DFT results

hybrid DFT (HSE06) predicts that Mn(Ti) in rutile (TiO2) (charge 0, spin 3/2, about D2h symmetry, nucleus: Mn with 6 O at 1.90 to 1.93 Å, part of the defect and with the most spin) has a net unpaired spin inside the atomic Voronoi polyhedron of 2.946 electrons, a s-projected spin magnetization within the atom's PAW sphere of 0.016 electrons, a local p-channel spin population (PAW-sphere projection) of 0.029 electrons and a d-orbital spin population in the atom's PAW sphere of 2.910 electrons.
r2SCAN on HSE06 geometries predicts that Zn(Hf) in zircon-type HfSiO4 (charge -1, spin 1/2, about Cs symmetry, nucleus: Si with 4 O at 1.57 to 1.67 Å, 1.67 Å from the atom with the most spin) (remark: this charge is never the stable one) has a net unpaired spin inside the atomic Voronoi polyhedron of -0.016 electrons.
hybrid DFT (HSE06) predicts that a nearest-neighbor Zr(Y)–Zr(Y) pair in cubic Y2O3 (charge -1, spin 1/2, on the Y site with 6 O at a mean 2.28 Å and the Y site with 6 O at a mean 2.28 Å, about C1 symmetry, nucleus: Zr with 6 O at 2.10 to 2.81 Å, part of the defect, 3.49 Å from the atom with the most spin) has a net unpaired spin inside the atomic Voronoi polyhedron of 0.005 electrons, a s-projected spin magnetization within the atom's PAW sphere of 0.001 electrons and a d-orbital spin population in the atom's PAW sphere of 0.003 electrons.
r2SCAN on HSE06 geometries predicts that N on O's site next to Zr on Al's site in α-Al2O3 (space group R-3c) (charge -1, spin 1/2, about C1 symmetry, nucleus: Zr with 1 N at 2.06 Å and 5 O at 2.07 to 2.22 Å, part of the defect and with the most spin) has a net unpaired spin inside the atomic Voronoi polyhedron of 0.686 electrons.